Calculated properties

formula; space group; system; functional; remark; result
ordered Al0.75Ga0.25N; #156; V(Al)^{0} center (site 3 of 3), 32 atoms per supercell; LDA; doubtful: the moment doesn't fit the electron count, so bands are partly filled on this k-mesh; "net spin moment of the cell 1.885 μB; largest spin moment on one atom 0.239 μB"
C2NH8Br; P21/m; Te substituting for Br, 1 in 4; r2SCAN+rVV10; -; "net spin moment of the cell 1 μB; largest spin moment on one atom 0.416 μB"
lead titanium tin oxide Pb2TiSnO6; #146; Al(Pb) center (site 2 of 2), 1-in-8 replacement; r2SCAN+rVV10; -; "net spin moment of the cell 1 μB; largest spin moment on one atom 0.235 μB"
Mn2Fe5Ni7 intermetallic; #123; Ag(Ni) center (site 2 of 4), doped with 14.3% silver; GGA-PBEsol; doubtful; net spin moment of the cell 19.29 μB